Calculated properties

1. MoNbCSi (Pmm2): SevenNet-0 (machine-learned potential) relative energy taking the P3m1 atomic ordering with 14% unlike-species pairs as zero -52.69 meV per atom